We ran DFT (r2SCAN) on ordered W0.25Mo0.75Se1.25Te0.75 (P3m1, No. 156) (remark: doubtful: it includes the strain energy of another functional's geometry) and found that its formation energy is -0.49 eV per atom. When TiV2NbO8 (Pm) is calculated with DFT-PBEsol, the formation energy is -2.62 eV per atom. When intermetallic WCo7 (P4/mmm, No. 123) is calculated with DFT (r2SCAN) (remark: doubtful: it includes the strain energy of another functional's geometry), the formation energy is 0.10 eV per atom. We ran MACE-MPA-0 (machine-learned potential) on V4Ni4GaSi3 (vanadium nickel gallium silicide) (P-43m, No. 215) and found that its formation energy is -0.27 eV per atom.